Simulation summary

Formula	Functional	Sr-L bond length in the reactant (L = leaving ligand, bound through N) [Å]	Summed Wiberg-Mayer bond order to the departing ligand	Relaxed force constant of the bond that breaks [N/m]	sum of Bader atomic charges over the leaving ligand in the reactant [e]	Electronic dissociation energy to unrelaxed fragments [kJ/mol]
gas-phase reaction Sr(NEtMe)2 → Sr(NEtMe) + NEtMe	PBE0-D3(BJ)	2.303	0.35	149	-0.78	254
gas-phase reaction Sr(NMe2)2 → Sr(NMe2) + NMe2	PBE0-D3(BJ)	2.279	0.34	159	-0.78	241